transition-state theory on ωB97M-V//r2SCAN+rVV10 gives the reaction HCOOH → O2CH* + H* (by O-H scission, opening one of the surface's Si-N bonds) on amorphous Si3N4 with 4.3 NH2 and 4.3 NH per nm² (1.16 nm² cell, gas at 10 Pa) (remark: r2SCAN+rVV10 missed its lab check on sticking probabilities; its edge-sharing tetrahedra may be unusually reactive; one patch of a glass that a learned potential made; the saddle may be that of another motion; the slab has a lower form; with estimated vibrations) a log10 of the rate constant of the reaction from the adsorbed state in s⁻¹ (250 °C) of 9.5.
transition-state theory on rev-vdW-DF2//r2SCAN+rVV10 predicts that the reaction O-[C4H12NSi]* + Hf(OtBu)4 → O-Hf(OtBu)3* + [C4H12NSi]OtBu (Hf(OtBu)4 = tetrakis(tert-butoxo)hafnium) at a full inhibitor layer of bis(dimethylamino)dimethylsilane (bound by SiMe2(NMe2)2 + H* → SiC4H12N* + C2H7N; 2.1 per nm²) on a-SiO2 slab with 4.1 surface OH per nm² (1.45 nm² cell, gas at 10 Pa) (remark: not checked against measurements; crowded by its periodic images; one patch of a glass that a learned potential made; the slab has a lower form; with estimated vibrations) has a log10 of the rate constant of the reaction from the adsorbed state in s⁻¹ (250 °C) of -20.3.
transition-state theory on rev-vdW-DF2//r2SCAN+rVV10 gives the reaction Ru(chd)(CO)3 → C9H7O3Ru* + H* (by C-H scission; Ru(chd)(CO)3 = tricarbonyl(1,3-cyclohexadiene)ruthenium) at a full inhibitor layer of butanal (bound by butanal → C4H7O* + ½ H2; 3.8 per nm²) on clean Ru(0001) (1.57 nm² cell, gas at 10 Pa) (remark: not checked against measurements; the inhibitors move aside, over an unknown barrier; with estimated vibrations) a log10 of the rate constant of the reaction from the adsorbed state in s⁻¹ (250 °C) of -1.0.
transition-state theory on optB88-vdW//r2SCAN+rVV10 gives the reaction O-H* + Mo(PhEt)2 → O-Mo(PhEt)(PhEt·H)* (Mo(PhEt)2 = bis(ethylbenzene)molybdenum) at a full inhibitor layer of ethanol (bound by EtOH + OH* → C2H5O* + H2O; 5.4 per nm²) on a-Al2O3 slab with 7.2 surface OH per nm² (1.11 nm² cell, gas at 10 Pa) (remark: not checked against measurements; a spectator ligand has slipped on or left its metal; crowded by its periodic images; from a constrained structure, not a true saddle; one patch of a glass that a learned potential made; the slab has a lower form; with estimated vibrations) a log10 of the rate constant of the reaction from the adsorbed state in s⁻¹ (250 °C) of -19.3.
transition-state theory on HSE06-D3(BJ)//r2SCAN+rVV10 predicts that the reaction O-[C3H9Si]* + Hf(NMe2)4 → O-Hf(NMe2)3* + [C3H9Si]NMe2 (Hf(NMe2)4 = tetrakis(dimethylamido)hafnium) at a full inhibitor layer of (diethylamino)trimethylsilane (bound by SiMe3(NEt2) + H* → SiC3H9* + C4H11N; 2.5 per nm²), less one molecule per cell, on a-HfO2 slab with 6.7 surface OH per nm² (1.19 nm² cell, gas at 10 Pa) (remark: not checked against measurements; an unconfirmed saddle; one patch of a glass that a learned potential made; other bonds change too; with estimated vibrations) has a log10 of the rate constant of the reaction from the adsorbed state in s⁻¹ (250 °C) of -8.7.